Calculated properties

Calculations on an O atom (in C5H10O2; bonded to C, and to Si of the surface) of reacted tBuCOOH (turned into C6H13O2 (with CH3 from the slab, on Si)) on amorphous SiO2 with 4.1 Si-CH3 per nm² (coverage 0.69 per nm²) with PBEsol ΔSCF on r²SCAN+rVV10 geometries (remark: its lab check passed, but had no case like this; one small patch, and a learned potential made the glass; other products may be lower) yield an O 1s BE (vs. E$_{vac}$ of the adsorbate-free surface, one-point calibration to experiment) of 536.84 eV and a XPS chemical shift of O 1s from the substrate component of -0.46 eV.
Calculations on a substitutional Li impurity at the C site (LiC) in zincblende silicon carbide (net charge +3, off-centre Li in the optimised geometry, akin to an interstitial with an adjacent vacancy, scattering by mobile carriers omitted) with r²SCAN + T-matrix and Boltzmann transport (remark: this method missed its lab check on dopants that give free carriers; the defect's scattering is probably a little low; may not be converged in the phonon mesh) yield a lattice contribution to the thermal conductivity at 300 K with 1 × 10¹⁷ defects per cm³ of 503 W m-1 K-1, a κ$_L$ at 300 K with 1 × 10¹⁸ defects/cm³ of 486 W m-1 K-1, a 300 K lattice thermal conductivity at a defect density of 1E19 cm-3 of 391 W m-1 K-1 and a κ$_{latt}$(300 K) at a defect concentration of 1×10²⁰ cm⁻³ of 217 W m-1 K-1.
With r²SCAN, we obtain for P21/c monoclinic ZrO$_2$ with 6.25% La and 6.25% Al cation-site substitution and 3.12% compensating O-site vacancies (0 GPa, Zr$_{28}$La$_2$Al$_2$O$_{62}$ quasirandom supercell, single configuration) (remark: not checked against measurements; the polar phase is strongly distorted) an energy above the polar orthorhombic phase (Pca2_1) of -25.1 meV per formula unit.
Calculations on an In atom (neighbours O at 2.06, 2.06, 2.07 and 2.09 Å; nearest metal Ga at 3.28 Å; 3.86 Å from the defect) at an O vacancy (charge +1; the missing O was bonded to 3 In; nearest metals In at 2.1 Å, In at 2.3 Å, In at 2.5 Å, Ga at 3.2 Å and Zn at 3.6 Å) in low-density non-crystalline InGaZnO$_4$ (mass density 4.75 g/cm³) with HSE06 on r²SCAN geometries (remark: not checked against measurements; a learned potential made the glass; it may ionize in a larger cell; this method's Ga and In couplings were 30 to 70% too small in two measured radicals; the isotropic part lacks core polarization; this form is never the stable one in HSE06) yield an isotropic hyperfine constant A$_{iso}$ of ¹¹⁵In of 252 MHz, an A$_{min}$(¹¹⁵In) (hyperfine principal value of smallest magnitude) of 252 MHz, an A$_{mid}$(¹¹⁵In) (hyperfine principal value of intermediate magnitude) of 252 MHz and a ¹¹⁵In HFCC (largest-magnitude principal component) of 253 MHz.
Calculations on aqueous-phase Si–Cl bond breaking induced by the OH⁻ ion in SiH(SiH$_3$)$_2$–Cl (model cluster for halogen-etched silicon) (with 3 extra water molecules treated explicitly, 1 mol L⁻¹ etchant, direct pathway involving no adduct) with LC-ωPBE-D3(BJ)/SMD//B3LYP-D4 (remark: this method missed its lab check) yield a ΔG(separated reactants → reactant complex) at 25 °C of 41.1 kJ mol⁻¹ and a relative Gibbs energy of the post-reaction complex (25 °C, separated reactants as zero) of -70.4 kJ mol⁻¹.
Calculations on the gas-phase dissociative ionization e⁻ + HfH(NMe2) → Hf(NMe2)⁺ + H + 2 e⁻ with r²SCAN-D4//ωB97X-D3(BJ) (remark: not checked against measurements; the spin-orbit correction may lower a closed shell slightly too much) yield a thermodynamic energy threshold E$_{thr}$ at 0 K of 8.84 eV.
Calculations on AlH2(MeCp) adsorbed on Al/Sc-terminated Al3Sc(111) with detailed balance with unit sticking on optB88-vdW//rev-vdW-DF2 (remark: the same calculation in rev-vdW-DF2 missed its lab check on binding energies; some starts fell apart, so it may be short-lived) yield a log10 k$_{des}$ (s⁻¹) at 200 °C of -0.5, a log10 k$_{des}$ (s⁻¹) at 300 °C of 2.7 and a log10 k$_{des}$ (s⁻¹) at 400 °C of 4.9.
Calculations on the recoil ejection of SiF from the surface of Si(111) with one Si-H bond per outermost atom, of which 0.9 per nm² are converted to Si-F (SiF group with 3 Si–Si bonds to the solid and its Si at 1.63 Å below the outermost atom, launched as a whole with 8.119 eV along the outward normal, 1.15 nm² surface cell, T = 0 K, single trajectory) with r²SCAN molecular dynamics yield a Δr$_{max}$ of the slab atoms as the ejected SiF comes clear of 0.34 Å.
With RPBE//rev-vdW-DF2, we obtain for the reaction RuCp2* → Ru(Cp)* + (Cp)* on Al-terminated RuAl(100) (remark: the saddle is mainly another motion than the bond's breaking) a saddle-point energy with respect to the gaseous reactant of 2.23 eV.
With r²SCAN, we obtain for an O vacancy with added N near the interface of amorphous Al2O3 on amorphous InGaZnO4 (1.5 Å into the amorphous InGaZnO4 from interface 1) (remark: one site in one model; the glass itself may hold the carrier; the passivant doesn't stay bonded at the defect; the defect moves or rebonds away from this site; its depth differs with its charge; the same calculation in HSE06 missed its lab check) a defect level (+4/+2) above E$_V$ of a-InGaZnO$_4$ of 0.75 eV.
Calculations on Mo (Im-3m) (averaged over orientations, single crystal with fully diffuse surfaces) with RPBE + a Boltzmann size-effect model (remark: not checked against measurements) yield an electrical resistivity at T = 295 K for a square cross-section interconnect line with 5 nm width of 18.2 μΩ·cm, an electrical resistivity at T = 295 K for a square cross-section interconnect line with 10 nm width of 12.0 μΩ·cm, an electrical resistivity at T = 295 K for a square cross-section interconnect line with 20 nm width of 8.85 μΩ·cm and an electrical resistivity at T = 295 K for a square cross-section interconnect line with 50 nm width of 6.96 μΩ·cm.
Calculations on the reaction O-H* + SiMe2(tBu)(NMe2) → O-SiMe2(tBu)* + HNMe2 (SiMe2(tBu)(NMe2) = (tert-butyl)(dimethylamino)dimethylsilane) on amorphous HfO2 with 6.7 OH per nm² (1.19 nm² cell) with HSE06-D3(BJ)//r²SCAN+rVV10 (remark: r2SCAN+rVV10 missed its lab check on barriers; one patch of a glass that a learned potential made) yield a ΔE‡ (from the adsorbed state) of 1.46 eV and a ΔE$_{TS}$ (vs. separated reactants) of 0.13 eV.
With ωB97M-V//ωB97X-D3(BJ), we obtain for gaseous SiFClI2 (name: chlorofluorodiiodosilane) (remark: not checked against measurements) an EA (vertical) of 0.03 eV, an AEA of 1.45 eV and an anion vertical electron detachment energy (VEDE) of 2.75 eV.
Calculations on the gas-phase dissociative ionization e⁻ + Zr(OEt)2 → Zr(OEt) + OEt⁺ (rearranged) + 2 e⁻ with B2GP-PLYP-D3(BJ)//ωB97X-D3(BJ) (remark: not checked against measurements; a ground state's spin is unsure; spin-contaminated) yield a thermodynamic energy threshold E$_{thr}$ at 0 K of 11.25 eV.
With r²SCAN, we obtain for a Zn atom (bonded to 4 O; 2.85 Å from the defect) at interstitial H (charge +1; as a hydroxyl; nearest metals Ga at 2.3 Å, Zn at 2.4 Å, Ga at 2.7 Å, Zn at 2.9 Å and Ga at 3.6 Å) in amorphous In-Ga-Zn oxide (In:Ga:Zn = 1:1:2) (remark: such values missed their lab check; a learned potential made the glass) a ⁶⁷Zn quadrupole coupling C_Q (eQV_zz/h) of 23.9 MHz and an asymmetry parameter of the nuclear quadrupole interaction of 0.54.
With PBE0-D3(BJ)/SMD//B3LYP-D4 with no outer waters, we obtain for the aqueous conversion of [MnF(OH)(H2O)4] (octahedral, sextet) to [MnF(OH)(H2O)2] (tetrahedral, sextet) (reaction balanced with liquid water) (remark: not checked against measurements) a standard-state Gibbs free energy change (25 °C) of -9.1 kJ mol⁻¹.
Calculations on CH$_3$CH(CH$_3$)OH* → CH$_3$CH(CH$_3$)O* + H* on EtCp-precovered Ru(0001) (1.9 EtCp/nm²) (simulation cell of 1.59 nm² in the surface plane) with rev-vdW-DF2 (remark: this method missed its lab check on clean surfaces' barriers; the clean surface's cell may differ in width) yield a difference in gas-referenced transition-state energy between the covered and clean surfaces (covered − clean) of -0.08 eV.
Calculations on polar orthorhombic (Pca21) ZrO$_2$ with Yb on 6.25% of the cation sites and compensating vacancies on 1.56% of the O sites (σ = 0, Zr$_{30}$Yb$_2$O$_{63}$ SQS (one configuration), homogeneous P reversal through P4_2/nmc) with HSE06 on r²SCAN+rVV10 geometries (remark: 4f levels left out) yield a computed bandgap energy (at the transition state) of 5.2 eV.
With r²SCAN+rVV10, we obtain for HNMe2 adsorbed on Ge(100)-(2×1), with one H on each dimer atom (coverage 0.78 per nm², intact) a deformation energy of the substrate of 0.01 eV, an E$_{def}$(adsorbate) of 0.00 eV, an interaction energy between the deformed adsorbate and the deformed surface of -0.32 eV and a change in nonlocal dispersion energy on adsorption of -0.17 eV.
With r²SCAN, we obtain for Ag on Ti's site in rutile TiO2 (P42/mnm) (net spin 1 μB at charge -2 and 0 μB at charge -3) (remark: depends on the cell's size) a mass-weighted atomic displacement between the relaxed -2 and -3 charge states of 1.57 amu^½ Å and a largest shift in atomic position between the relaxed -2 and -3 charge states of 0.15 Å.
Calculations on centrosymmetric orthorhombic (Pbcn) Hf$_{0.5}$Zr$_{0.5}$O$_2$ with Zn dopants on 3.12% of the metal sites and dopant-compensating vacancies on 1.56% of the O sites (0 GPa, Zr$_{16}$Hf$_{15}$ZnO$_{63}$ quasirandom supercell, single configuration) with r²SCAN+rVV10 (remark: not checked against measurements) yield an energy above the polar orthorhombic phase (Pca2_1) of 99.8 meV per formula unit.
Calculations on gaseous InMe(NHtBu)⁺ (cation of: (tert-butylamido)(methyl)indium) with ωB97M-V//ωB97X-D3(BJ) yield a 2S+1 (ground state) of 1.
Calculations on the isolated neutral N–Hf diatomic system (lowest-energy electronic solution found, head-on encounter, energy as E$_{CM}$) with scalar-relativistic Hartree-Fock (remark: not checked against measurements) yield a distance of closest approach at 300 eV of 0.657 Å, a distance of closest approach at 1000 eV of 0.4557 Å and a distance of closest approach at 3000 eV of 0.3067 Å.
Calculations on V2GaC (P63/mmc) ((10-10) top surface, current along [-12-10], single crystal with fully diffuse surfaces) with r²SCAN + a Boltzmann size-effect model (remark: not checked against measurements; its bulk resistivity comes from a calculation that missed its lab check) yield an electrical resistivity as a 5 nm thin film at 295 K of 27.7 μΩ·cm, an electrical resistivity as a 10 nm thin film at 295 K of 22.6 μΩ·cm and an electrical resistivity as a 20 nm thin film at 295 K of 19.9 μΩ·cm.
With ωB97X-D3(BJ), we obtain for gaseous ScHCl2⁺ (doublet, rearranged, cation of: dichlorohydridoscandium) a Sc-H internuclear distance of 2.950 Å and a closest Sc-Cl distance of 2.241 Å.
Calculations on an O atom (bonded to 2 Ga and 1 Zn; 2.90 Å from the defect) at an O vacancy holding one H (charge -1; as H on metal; the missing O was bonded to 3 Ga; nearest metals Ga at 1.8 Å, Ga at 2.4 Å, Ga at 2.5 Å, Ga at 2.6 Å and Zn at 3.0 Å) in amorphous gallium-zinc oxide (2:1 Ga:Zn) with r²SCAN (remark: such values missed their lab check; a learned potential made the glass; metals trap two of the electrons, and in HSE06 such forms are almost never as stable as charge +1) yield a nuclear quadrupole coupling constant C_Q of ¹⁷O of -5.09 MHz and an asymmetry parameter of the nuclear quadrupole interaction of 0.35.
With PBEsol, we obtain for wurtzite-structure AlN containing 16.7 at.% calcium and 16.7 at.% hafnium relative to total cations (σ = 0, monodomain, single SQS configuration, Al$_{32}$Ca$_8$Hf$_8$N$_{48}$) (remark: not checked against measurements) an elastic constant C$_{11}$ of 259 GPa, an elastic constant C$_{12}$ of 129 GPa, an elastic constant C$_{13}$ of 114 GPa, an elastic constant C$_{33}$ of 205 GPa and an elastic constant C$_{44}$ of 77 GPa.
Calculations on a Ge dangling bond (backed by three Ge) near the interface of GeO2 on Ge(001) (1.5 Å into the Ge from interface 2, total charge 0, reaction: Ge-H → bare Ge + H in a nearby bond) with RPBE + transition-state theory with a kT/h prefactor (remark: one path at one site in one model; may include a change elsewhere in the stack; more than one step, with one saddle converged; not checked against measurements) yield a log₁₀ of the forward reaction rate (s⁻¹) including zero-point energy at 125 °C of -3.6 and a log₁₀ of the forward reaction rate (s⁻¹) including zero-point energy at 400 °C of 3.4.
Calculations on an O atom (bonded to 2 In and 1 Ga at 1.84 to 2.19 Å) in amorphous In-Ga oxide (In:Ga = 2:1) (defect-free, quenched sample 1) with r²SCAN with semicore states (remark: such values missed their lab check; a learned potential made the glass) yield a nuclear quadrupole coupling constant C_Q of ¹⁷O of 5.30 MHz.
With r²SCAN, we obtain for interstitial H near the Si(001)/Si$_3$N$_4$ interface (2.1 Å into the Si from interface 1, bonded to 1 Si at charge +1, bonded to 1 Si at charge -1, Fermi level at the VBM of Si, against H2 molecules) (remark: one site in one model; its depth differs with its charge; not checked against measurements) a defect formation energy in charge state +1 of 0.34 eV.
With ωB97M-V//ωB97X-D3(BJ), we obtain for the reaction Al(N(CH$_3$)$_2$)3(g) + SiH$_4$(g) → Al(N(CH$_3$)$_2$)2(SiH$_3$)(g) + HN(CH$_3$)$_2$(g) (remark: not checked against measurements) an activation enthalpy at 298 K relative to the separated reactants on the singlet surface of 109.6 kJ mol⁻¹.
With r²SCAN+rVV10, we obtain for a single Cu adatom at a close-packed step on Cu(100) with Ti in every other edge site (remark: the added element's arrangement is assumed) an E$_{step}$ − E$_{terrace}$ (adatom at the lower step edge) of -0.571 eV.